Simulation summary

At the DFT (r2SCAN) level, SnHf3O8 [#65] shows a volume per atom of 12 Å3/atom.
At the DFT (r2SCAN) level, YbSiN2 [#122] shows a volume per atom of 12 Å3/atom.